DFT results

Ti3CrRu4 (P4/mmm) was studied in r2SCAN + spin-orbit coupling, where its orbital magnetic moment of chromium with spins along c equals -0.013 μ_B and its Cr orbital magnetic moment (spin quantization axis along b) equals -0.007 μ_B.
IrMn2Ti3 (P4/mmm, #123) was studied in r2SCAN + spin-orbit coupling, where its orbital magnetic moment of manganese with spins along c equals 0.020 μ_B, its orbital magnetic moment of iridium with spins along c equals 0.015 μ_B and its manganese orbital moment m_orb for S ∥ a equals 0.021 μ_B.
K2MnO8P2 (P-3, #147) was studied in r2SCAN + spin-orbit coupling, where its orbital magnetic moment of manganese with spins along c equals -0.017 μ_B and its manganese orbital moment m_orb for S ∥ a equals -0.016 μ_B.
FeK3O8P2 (P-3m1, #164) was studied in r2SCAN + spin-orbit coupling, where its iron orbital moment m_orb for S ∥ a equals 0.014 μ_B and its Fe orbital moment for magnetization along [−0.32 −0.65 1] equals 0.015 μ_B.